Computed values

compound  space group  theory  electrical resistivity at 300 K [μΩ cm]
SmCo2Ge2  I4/mmm  PBEsol  17.6
SrGaGe  P63/mmc  PBEsol  104.9
Ho3Ni6Al2  Im-3m  r2SCAN  60.6
Ru2Al3  I4/mmm  PBEsol  8.8
cherepanovite (rhodium monoarsenide)  -  PBEsol  53.4
BaCdIn  C2/m  r2SCAN  67.0
Zr$_{3}$Al$_{3}$C  #227  PBEsol  144.8
Lu$_{3}$Pt$_{2}$Ga$_{9}$  #44  r2SCAN  50.0
Ti$_{6}$Si$_{2}$B  #189  PBEsol  29.3
GaZr$_{3}$N$_{2}$  #194  PBEsol  69.0
ZrGeSi  #15  r2SCAN  15.4
CaZnAl$_{3}$  #107  PBEsol  10.2